Computed values

| Compound | Symmetry | Case | Functional | Result |
|---|---|---|---|---|
| TaWSe4 | - | sheet, +1.5% biaxial strain in its plane | DFT-PBE | mean density of states in a window of roughly ±0.2 eV centred on E$_F$ 0.507 states/eV per atom |
| CuY | Pm$\bar{3}$m | - | LDA (VWN) | mean density of states in a window of roughly ±0.2 eV centred on E$_F$ 0.586 states/eV per atom; mean carrier speed at the Fermi energy 5.818 10⁵ m/s |